| compound | space group | functional | result |
|---|---|---|---|
| B2 Ca1 O6 Zn2 | P-3 | r²SCAN+rVV10 | average Bader charge of Ca 1.64 e; average Bader charge of Zn 1.32 e; average Bader charge of B 2.39 e; average Bader charge of O -1.51 e |
| Cu1 Se3 Sn1 Y1 | P21/m | r2SCAN meta-GGA | average Bader charge of Y 1.94 e; average Bader charge of Cu 0.30 e; average Bader charge of Sn 0.99 e; average Bader charge of Se -1.08 e |
| Pd5Pt2Al | Pbam | r2SCAN meta-GGA | average Bader charge of Pd -0.15 e; average Bader charge of Pt -0.64 e; average Bader charge of Al 2.01 e |
| Ir9 Mn2 Rh1 | P4/mmm | r2SCAN meta-GGA | average Bader charge of Mn 1.02 e; average Bader charge of Rh 0.18 e; average Bader charge of Ir -0.25 e |